the Σ5 (210)[001] symmetric tilt grain boundary in rock-salt HfN by r2SCAN meta-GGA (remark: not checked against measurements) -> work of separation to the crystal's plain, relaxed faces 2.80 J/m², work of cleaving the perfect crystal on the boundary's planes 4.58 J/m²
(41-52) twin boundary in WC-type TaN by r2SCAN meta-GGA (remark: not checked against measurements; a lower structure may exist) -> work of separation to the crystal's plain, relaxed faces 3.29 J/m²
Σ21 (111) twist grain boundary in diamond-cubic Si by r2SCAN meta-GGA (remark: not checked against measurements) -> work of separation to the crystal's plain, relaxed faces 2.50 J/m², work of cleaving the perfect crystal on the boundary's planes 3.11 J/m²
Σ5 (210)[001] symmetric tilt grain boundary in bcc Fe by r2SCAN meta-GGA (remark: not checked against measurements; r2SCAN probably overstates its magnetism) -> work of separation to the crystal's plain, relaxed faces 3.62 J/m²
Σ97 (978)[11-2] symmetric tilt grain boundary in bcc Ta by r2SCAN meta-GGA (remark: not checked against measurements; may depend on the cell's size) -> work of separation to the crystal's plain, relaxed faces 4.45 J/m²
Σ33 (118) symmetric [1-10] tilt grain boundary in fcc aluminum by r2SCAN meta-GGA (remark: not checked against measurements) -> work of separation to the crystal's plain, relaxed faces 1.60 J/m², work of cleaving the perfect crystal on the boundary's planes 2.22 J/m²
(221) boundary between β-Sn grains tilted symmetrically about [1-10] by r2SCAN meta-GGA (remark: not checked against measurements; r2SCAN puts another bulk phase lower; the boundary is a wide layer) -> work of separation to the crystal's plain, relaxed faces 0.84 J/m²
Σ17 [001] symmetric tilt grain boundary on the (410) plane of rocksalt TaC by r2SCAN meta-GGA (remark: not checked against measurements) -> work of separation to the crystal's plain, relaxed faces 1.92 J/m², work of cleaving the perfect crystal on the boundary's planes 4.19 J/m²
the (10-14) twin boundary in WC-type WC by r2SCAN meta-GGA (remark: not checked against measurements) -> work of separation to the crystal's plain, relaxed faces 6.88 J/m², work of cleaving the perfect crystal on the boundary's planes 10.16 J/m²
Σ57 [1-10] symmetric tilt grain boundary on the (774) plane of body-centred cubic W by r2SCAN meta-GGA (remark: not checked against measurements) -> work of separation to the crystal's plain, relaxed faces 4.88 J/m², work of cleaving the perfect crystal on the boundary's planes 7.82 J/m²
Σ17 [001] symmetric tilt grain boundary on the (530) plane of rocksalt MgO by r2SCAN meta-GGA (remark: not checked against measurements; a lower structure may exist) -> work of separation to the crystal's plain, relaxed faces 2.07 J/m²
Σ = 21 (4-21) symmetrical tilt boundary about [11-2] in f.c.c. silver by r2SCAN meta-GGA (remark: not checked against measurements) -> work of separation to the crystal's plain, relaxed faces 1.69 J/m², work of cleaving the perfect crystal on the boundary's planes 2.19 J/m²